Computed values

r2SCAN predicts that the recoil ejection of O from the surface of bare hexagonal La2O3(0001) (1.20 nm² slab at 0 K, outermost O launched along the outward normal, 3 bonds to substrate La) has a mean length of its O–La bonds with the surface prior to the kick of 2.35 Å, a net atomic charge from Bader analysis of the O atom about to be kicked of -1.37 e and a pre-recoil average Bader net charge of the lanthanum atoms bonded to it of 2.09 e.